1. copper antimony ditelluride (#62): HSE06 calculated direct band gap 1.023 eV, harmonic mean of the directional hole effective masses 0.765 m0
2. YNiB2 (Amm2), +1.5% uniaxial strain along [100]: r²SCAN+rVV10 mean atomic volume 13.7 Å³ per atom
3. Tl₃OI (#221): PBEsol enthalpy of formation -0.44 eV atom⁻¹
4. YAl₂Ga₂N₅ (#160), constrained to the ScAl₂Ga₂N₅ lattice: r2SCAN average nearest-neighbor distance 1.909 Å, mean distance between the yttrium site and the 4 closest atoms 2.144 Å
5. CuPS₃ (#136), +3.6% strain applied along the [001] axis: r²SCAN+D4 static dielectric constant 8.8
6. SrMgOTe (#186): SevenNet-l3i5 (machine-learned potential) (remark: without LO-TO splitting) top zone-centre optical mode 544 cm^-1
7. scandium monoselenide (#187): PET-OMAD-S (machine-learned potential) (remark: without LO-TO splitting) top zone-centre optical mode 257 cm^-1
8. HfNbCGa (#186): MS2 calculated electronic band gap 0.00 eV
9. RbKH2I4 (I222): r2SCAN calculated electronic band gap 4.23 eV
10. aluminum phosphide (#136), -3% strain applied along the [001] axis: evGW@r²SCAN calculated electronic band gap 2.80 eV; vs measured: unstrained AlP (zincblende, F-43m): band gap = 2.45 eV (298 K, indirect)
11. MoBr6 (R-3), at 2 GPa: r²SCAN+rVV10 lattice parameter along the a axis 6.148 Å, lattice constant c 16.87 Å, density 5.191 g cm⁻³, average nearest-neighbor distance 2.453 Å, d_min(Mo–first shell) 2.453 Å, longest Mo–X distance (X = first-shell neighbor) 2.453 Å
12. HfSnPt₂Se₈ (#10), ε = +2.4% along [100], all other strain components zero: N12-SX calculated direct band gap 1.426 eV